Computed values

| crystal | space group | theory | result |
|---|---|---|---|
| ordered KNaS0.5Te0.5 | P4mm | PET-OMat-S (machine-learned potential) | VRH shear modulus G 10.72 GPa; Young's modulus E in the Hill approximation 27.08 GPa; stiffness matrix element C11 36.03 GPa; stiffness matrix element C12 5.57 GPa; stiffness matrix element C13 14.05 GPa; stiffness matrix element C33 32.71 GPa |
| CuF6In2Mn | Fm-3m | MACE-MPA-0 (machine-learned potential) | mean atomic volume 15.4 Å^3/atom |